Calculated properties

θ-Al2O3 [C2/m, monoclinic], interstitial La diffusion, path: the lowest for long-range travel along one line, charge +3
functional: r2SCAN
remark: a rival form or path lies close; not checked against measurements
lowest principal component of the activation elastic dipole tensor, transition state minus the orientation average of the ground state (positive if the crystal expands): -5.1 eV
ΔP2 (ΔP1 ≤ ΔP2 ≤ ΔP3), principal values of the saddle-point elastic dipole minus the orientation-averaged ground-state dipole, positive = expansive: 5.7 eV
ΔP_max, largest principal elastic dipole of the transition state after subtracting the orientation-averaged ground-state dipole (positive for dilatation of the crystal): 21.9 eV

zincblende SiGe, interstitial vanadium diffusion, an ordered alloy, path: the lowest for long-range travel, charge 0
functional: PBEsol
remark: a change of spin could lower the barrier; not checked against measurements
lowest principal component of the activation elastic dipole tensor, transition state minus the orientation average of the ground state (positive if the crystal expands): 4.9 eV
ΔP2 (ΔP1 ≤ ΔP2 ≤ ΔP3), principal values of the saddle-point elastic dipole minus the orientation-averaged ground-state dipole, positive = expansive: 6.6 eV
ΔP_max, largest principal elastic dipole of the transition state after subtracting the orientation-averaged ground-state dipole (positive for dilatation of the crystal): 8.2 eV

zinc-blende AlAs [F-43m], Zn migration by the vacancy mechanism, path: the lowest for long-range travel, on Al's site, paired with a vacancy of Al, charge -4
functional: PBEsol
remark: the pair may not be bound; a rival form or path lies close; not checked against measurements
lowest principal component of the activation elastic dipole tensor, transition state minus the orientation average of the ground state (positive if the crystal expands): -2.4 eV
ΔP2 (ΔP1 ≤ ΔP2 ≤ ΔP3), principal values of the saddle-point elastic dipole minus the orientation-averaged ground-state dipole, positive = expansive: -0.4 eV
ΔP_max, largest principal elastic dipole of the transition state after subtracting the orientation-averaged ground-state dipole (positive for dilatation of the crystal): 3.5 eV

c-BN, B-vacancy-assisted migration of B-site Be, path: the lowest for long-range travel, charge -4
functional: HSE06
remark: the pair may not be bound; not checked against measurements
lowest principal component of the activation elastic dipole tensor, transition state minus the orientation average of the ground state (positive if the crystal expands): -6.7 eV
ΔP2 (ΔP1 ≤ ΔP2 ≤ ΔP3), principal values of the saddle-point elastic dipole minus the orientation-averaged ground-state dipole, positive = expansive: -1.8 eV
ΔP_max, largest principal elastic dipole of the transition state after subtracting the orientation-averaged ground-state dipole (positive for dilatation of the crystal): 14.2 eV

rocksalt TiN [Fm-3m, cubic], Ti-vacancy-assisted migration of Ti-site Ni, path: the lowest for long-range travel
functional: RPBE
remark: not checked against measurements
lowest principal component of the activation elastic dipole tensor, transition state minus the orientation average of the ground state (positive if the crystal expands): 0.0 eV
ΔP2 (ΔP1 ≤ ΔP2 ≤ ΔP3), principal values of the saddle-point elastic dipole minus the orientation-averaged ground-state dipole, positive = expansive: 8.4 eV
ΔP_max, largest principal elastic dipole of the transition state after subtracting the orientation-averaged ground-state dipole (positive for dilatation of the crystal): 17.7 eV

cubic Sc2O3, interstitial Ge diffusion, path: the lowest for long-range travel, charge 0
functional: PBEsol
remark: not checked against measurements
lowest principal component of the activation elastic dipole tensor, transition state minus the orientation average of the ground state (positive if the crystal expands): -2.5 eV
ΔP2 (ΔP1 ≤ ΔP2 ≤ ΔP3), principal values of the saddle-point elastic dipole minus the orientation-averaged ground-state dipole, positive = expansive: 6.4 eV
ΔP_max, largest principal elastic dipole of the transition state after subtracting the orientation-averaged ground-state dipole (positive for dilatation of the crystal): 12.7 eV

cubic BAs [F-43m], Si migration by the interstitial mechanism, path: the lowest for long-range travel, charge 0
functional: PBEsol
remark: a rival form or path lies close; not checked against measurements
lowest principal component of the activation elastic dipole tensor, transition state minus the orientation average of the ground state (positive if the crystal expands): -8.7 eV
ΔP2 (ΔP1 ≤ ΔP2 ≤ ΔP3), principal values of the saddle-point elastic dipole minus the orientation-averaged ground-state dipole, positive = expansive: -6.9 eV
ΔP_max, largest principal elastic dipole of the transition state after subtracting the orientation-averaged ground-state dipole (positive for dilatation of the crystal): 9.7 eV

anatase TiO2, interstitial Ag diffusion, path: the lowest for long-range travel, charge +2
functional: r2SCAN
remark: the supercell may bias an open shell's anisotropy; not checked against measurements
lowest principal component of the activation elastic dipole tensor, transition state minus the orientation average of the ground state (positive if the crystal expands): -6.8 eV
ΔP2 (ΔP1 ≤ ΔP2 ≤ ΔP3), principal values of the saddle-point elastic dipole minus the orientation-averaged ground-state dipole, positive = expansive: 6.1 eV
ΔP_max, largest principal elastic dipole of the transition state after subtracting the orientation-averaged ground-state dipole (positive for dilatation of the crystal): 12.7 eV